| Formula | Space group | System | Functional | Net spin on the atom (in its Voronoi cell) [electrons] |
|---|---|---|---|---|
| diamond cubic silicon | No. 227 | tantalum substitutional, charge 0, spin 1/2, about D2d symmetry, nucleus: Si with 4 Si at 2.35 to 2.36 Å, 3.88 Å from the atom with the most spin, mean of 4 alike | r2SCAN on HSE06 geometries | 0.001 |